GGA-PBEsol gives ScYCSe in P-3m1 a C33 of 231.0 GPa, a C44 of 83.21 GPa, a Poisson's ratio νH in the Hill approximation of 0.223, a polycrystalline longitudinal elastic wave velocity vl of 6.405 km s⁻¹, an aggregate shear-wave velocity VS of 3.826 km s⁻¹ and an elastic Debye temperature θD of 483.4 K.

GGA-PBEsol gives ordered In0.2Ga0.8As0.6Sb0.4 in R3m a C33 of 116.8 GPa, a C44 of 29.65 GPa, a Poisson's ratio νH in the Hill approximation of 0.264, a Vickers hardness predicted by an empirical model of 4.890 GPa, a polycrystalline longitudinal elastic wave velocity vl of 4.292 km s⁻¹ and an aggregate shear-wave velocity VS of 2.431 km s⁻¹.

HSE gives Ga2AgTa in P4/mmm a C33 of 222.8 GPa, a C44 of 55.05 GPa, a Poisson's ratio νH in the Hill approximation of 0.310, a polycrystalline longitudinal elastic wave velocity vl of 4.530 km s⁻¹, an aggregate shear-wave velocity VS of 2.377 km s⁻¹ and an elastic Debye temperature θD of 313.0 K.

GGA-PBEsol gives NbTiSr2O6 in I4/m a C33 of 360.1 GPa, a C44 of 35.60 GPa, a Poisson's ratio νH in the Hill approximation of 0.327, a polycrystalline longitudinal elastic wave velocity vl of 7.003 km s⁻¹, an aggregate shear-wave velocity VS of 3.552 km s⁻¹ and an elastic Debye temperature θD of 513.1 K.

GGA-PBEsol gives Zn6AgZr2 in P6/mmm a C33 of 148.5 GPa, a C44 of 48.26 GPa, a Poisson's ratio νH in the Hill approximation of 0.292, a polycrystalline longitudinal elastic wave velocity vl of 4.744 km s⁻¹, an aggregate shear-wave velocity VS of 2.570 km s⁻¹ and an elastic Debye temperature θD of 339.0 K.

GGA-PBEsol gives GaCu2ScO4 in P-3m1 a C33 of 440.8 GPa, a C44 of 22.91 GPa, a Poisson's ratio νH in the Hill approximation of 0.353, a polycrystalline longitudinal elastic wave velocity vl of 6.402 km s⁻¹, an aggregate shear-wave velocity VS of 3.053 km s⁻¹ and an elastic Debye temperature θD of 449.2 K.

GGA-PBEsol predicts that GaBa5 in P4/mmm has a C33 of 14.56 GPa, a C44 of 8.71 GPa, a direction-averaged Drude plasma frequency of 2.351 eV, an ab-plane unscreened plasma frequency of 2.486 eV, a Drude plasma energy ħω_p along the c axis of 2.054 eV and a directionally averaged resistivity–mean free path product of 23.36 10⁻¹⁶ Ω m².

HSE gives Al4PtLaGe2 in R-3m a C33 of 169.6 GPa, a C44 of 47.67 GPa, a Poisson's ratio νH in the Hill approximation of 0.257, a polycrystalline longitudinal elastic wave velocity vl of 5.252 km s⁻¹, an aggregate shear-wave velocity VS of 3.004 km s⁻¹ and an elastic Debye temperature θD of 363.4 K.

GGA-PBEsol gives BaCdPb in P63/mmc a C33 of 23.11 GPa, a C44 of 25.16 GPa, a Poisson's ratio νH in the Hill approximation of 0.220, a polycrystalline longitudinal elastic wave velocity vl of 2.721 km s⁻¹, an aggregate shear-wave velocity VS of 1.630 km s⁻¹ and an elastic Debye temperature θD of 166.6 K.

When Nb0.2Mo0.8 (alloy, bcc, Im-3m) is measured, the Debye temperature is 461 K (calorimetric). HSE gives Mo4Nb in R-3m a C33 of 404.5 GPa, a C44 of 147.0 GPa, a Poisson's ratio νH in the Hill approximation of 0.300, a polycrystalline longitudinal elastic wave velocity vl of 6.583 km s⁻¹, an aggregate shear-wave velocity VS of 3.515 km s⁻¹ and an elastic Debye temperature θD of 465.9 K.

HSEsol predicts that Ag2MgSrSi2 in P-3m1 has a C33 of 91.73 GPa, a C44 of 30.02 GPa, a Poisson's ratio νH in the Hill approximation of 0.271, a polycrystalline longitudinal elastic wave velocity vl of 4.757 km s⁻¹, an aggregate shear-wave velocity VS of 2.667 km s⁻¹ and an elastic Debye temperature θD of 324.3 K.

rVV10 gives W2TiMoTe8 in P3m1 a C33 of 47.10 GPa, a C44 of 13.97 GPa and a Poisson's ratio νH in the Hill approximation of 0.255.

HSE predicts that CaCuPtSi2 in I-4m2 has a C33 of 203.6 GPa, a C44 of 63.05 GPa, a Poisson's ratio νH in the Hill approximation of 0.298, a polycrystalline longitudinal elastic wave velocity vl of 5.155 km s⁻¹, an aggregate shear-wave velocity VS of 2.767 km s⁻¹ and an elastic Debye temperature θD of 358.7 K.

In experiments on Ir (Fm-3m), the longitudinal speed of sound is 5.444 km/s (298 K, quasi-isotropic). In experiments on Ir (fcc, Fm-3m), the Poisson's ratio is 0.26 (298 K, annealed) and the transverse speed of sound is 3050 m/s. r²SCAN gives hexagonal close-packed Ir a C33 of 635.0 GPa, a C44 of 101.0 GPa, a max. Γ phonon freq. (computed cell) of 200.3 cm-1, a Poisson's ratio νH in the Hill approximation of 0.322, a polycrystalline longitudinal elastic wave velocity vl of 5.104 km s⁻¹ and an aggregate shear-wave velocity VS of 2.618 km s⁻¹.

HSE predicts that NiBa in P63/mmc has a C33 of 69.42 GPa, a C44 of 12.94 GPa, a Poisson's ratio νH in the Hill approximation of 0.331, a polycrystalline longitudinal elastic wave velocity vl of 2.951 km s⁻¹, an aggregate shear-wave velocity VS of 1.482 km s⁻¹ and an elastic Debye temperature θD of 164.2 K.

HSE predicts that NiNb2 in I4/mcm has a C33 of 347.4 GPa, a C44 of 69.17 GPa, a Poisson's ratio νH in the Hill approximation of 0.369, a polycrystalline longitudinal elastic wave velocity vl of 5.738 km s⁻¹, an aggregate shear-wave velocity VS of 2.612 km s⁻¹ and an elastic Debye temperature θD of 352.2 K.

GGA-PBEsol gives WPtCu in P4/nmm a C33 of 310.6 GPa, a C44 of 113.2 GPa, a Poisson's ratio νH in the Hill approximation of 0.322, a polycrystalline longitudinal elastic wave velocity vl of 4.683 km s⁻¹, an aggregate shear-wave velocity VS of 2.401 km s⁻¹ and an elastic Debye temperature θD of 332.3 K.

GGA-PBEsol gives SnZrScN in P-3m1 a C33 of 250.8 GPa, a C44 of 85.56 GPa, a Poisson's ratio νH in the Hill approximation of 0.246, a polycrystalline longitudinal elastic wave velocity vl of 6.052 km s⁻¹, an aggregate shear-wave velocity VS of 3.513 km s⁻¹ and an elastic Debye temperature θD of 454.2 K.

GGA-PBEsol predicts that ordered SnS1.75Se0.25 in R3m has a C33 of 87.06 GPa, a C44 of 24.17 GPa, a Poisson's ratio νH in the Hill approximation of 0.232, a polycrystalline longitudinal elastic wave velocity vl of 4.063 km s⁻¹, an aggregate shear-wave velocity VS of 2.400 km s⁻¹ and an elastic Debye temperature θD of 276.2 K.

GGA-PBEsol predicts that VNbZrN3 in P-3m1 has a C33 of 635.7 GPa, a C44 of 132.6 GPa, a Poisson's ratio νH in the Hill approximation of 0.271, a polycrystalline longitudinal elastic wave velocity vl of 8.358 km s⁻¹, an aggregate shear-wave velocity VS of 4.685 km s⁻¹ and an elastic Debye temperature θD of 716.6 K.

GGA-PBEsol predicts that Cd5Au in P-62m has a C33 of 111.2 GPa, a C44 of 41.19 GPa, a direction-averaged Drude plasma frequency of 7.121 eV, an ab-plane unscreened plasma frequency of 6.711 eV, a Drude plasma energy ħω_p along the c axis of 7.878 eV and a directionally averaged resistivity–mean free path product of 13.58 10⁻¹⁶ Ω m².

HSEsol gives Ag2RuSc3 in P4/mmm a C33 of 142.3 GPa, a C44 of 45.78 GPa, a Poisson's ratio νH in the Hill approximation of 0.308, a polycrystalline longitudinal elastic wave velocity vl of 4.996 km s⁻¹, an aggregate shear-wave velocity VS of 2.633 km s⁻¹ and an elastic Debye temperature θD of 332.7 K.

rev-vdW-DF2 predicts that PtRh2ScB in P4/mmm has a C33 of 416.0 GPa, a C44 of 58.59 GPa, a Poisson's ratio νH in the Hill approximation of 0.315, a polycrystalline longitudinal elastic wave velocity vl of 5.504 km s⁻¹, an aggregate shear-wave velocity VS of 2.861 km s⁻¹ and an elastic Debye temperature θD of 394.4 K.

GGA-PBEsol gives Lu2MgSiO6 in R-3 a C33 of 296.8 GPa, a C44 of 59.04 GPa, a Poisson's ratio νH in the Hill approximation of 0.291, a polycrystalline longitudinal elastic wave velocity vl of 5.575 km s⁻¹, an aggregate shear-wave velocity VS of 3.029 km s⁻¹ and an elastic Debye temperature θD of 465.6 K.

GGA-PBEsol gives Ti2WB6 in R-3m a C33 of 492.8 GPa, a C44 of 258.4 GPa, a Poisson's ratio νH in the Hill approximation of 0.169, a polycrystalline longitudinal elastic wave velocity vl of 9.140 km s⁻¹, an aggregate shear-wave velocity VS of 5.766 km s⁻¹ and an elastic Debye temperature θD of 929.3 K.

HSE predicts that Sc2LaNO2 in P-3m1 has a C33 of 302.6 GPa, a C44 of 125.2 GPa, a Poisson's ratio νH in the Hill approximation of 0.199, a polycrystalline longitudinal elastic wave velocity vl of 7.577 km s⁻¹, an aggregate shear-wave velocity VS of 4.644 km s⁻¹ and an elastic Debye temperature θD of 652.5 K.

GGA-PBEsol predicts that Al3Cu3NbTi in P4mm has a C33 of 172.1 GPa, a C44 of 65.99 GPa, a Poisson's ratio νH in the Hill approximation of 0.309, a polycrystalline longitudinal elastic wave velocity vl of 5.931 km s⁻¹, an aggregate shear-wave velocity VS of 3.117 km s⁻¹ and an elastic Debye temperature θD of 427.0 K.

GGA-PBEsol gives ZrSiNbN3 in P3m1 a C33 of 530.6 GPa, a C44 of 191.2 GPa, a Poisson's ratio νH in the Hill approximation of 0.258, a polycrystalline longitudinal elastic wave velocity vl of 8.347 km s⁻¹, an aggregate shear-wave velocity VS of 4.768 km s⁻¹ and an elastic Debye temperature θD of 733.6 K.

HSE predicts that VLuN2 in P63/mmc has a C33 of 611.4 GPa, a C44 of 168.8 GPa, a Poisson's ratio νH in the Hill approximation of 0.217, a polycrystalline longitudinal elastic wave velocity vl of 6.966 km s⁻¹, an aggregate shear-wave velocity VS of 4.186 km s⁻¹ and an elastic Debye temperature θD of 629.8 K.

GGA-PBEsol predicts that Lu4N3 in I4/mmm has a C33 of 305.4 GPa, a C44 of 108.3 GPa, a Poisson's ratio νH in the Hill approximation of 0.195, a polycrystalline longitudinal elastic wave velocity vl of 5.064 km s⁻¹, an aggregate shear-wave velocity VS of 3.118 km s⁻¹ and an elastic Debye temperature θD of 415.7 K.

HSE gives AgNaH3 in I4/mmm a C33 of 54.50 GPa, a C44 of 22.90 GPa, a Poisson's ratio νH in the Hill approximation of 0.280, a polycrystalline longitudinal elastic wave velocity vl of 3.969 km s⁻¹, an aggregate shear-wave velocity VS of 2.195 km s⁻¹ and an elastic Debye temperature θD of 329.6 K.

HSE predicts that TaCo2P2 in P-3m1 has a C33 of 379.2 GPa, a C44 of 132.1 GPa, a Poisson's ratio νH in the Hill approximation of 0.297, a polycrystalline longitudinal elastic wave velocity vl of 6.443 km s⁻¹, an aggregate shear-wave velocity VS of 3.460 km s⁻¹ and an elastic Debye temperature θD of 492.6 K.